Calculated properties

Task: estimate the DD-PBE0 on HSE06 geometries result for the point defect Rh_Hf in baddeleyite-type hafnium oxide (charge +2, spin 3/2, about C1 symmetry, nucleus: O with 1 Rh at 1.90 Å and 2 Hf at 2.11 to 2.17 Å, 1.9 Å from the atom with the most spin) (remark: a lower, rearranged state exists).
Answer: isotropic ¹⁷O HFCC -4.19 MHz, anisotropic ¹⁷O hyperfine coupling constant b (A∥ = a + 2b) -8.71 MHz, nuclear quadrupole coupling constant of ¹⁷O -6.21 MHz and Voronoi atomic spin population ρ 0.145 electrons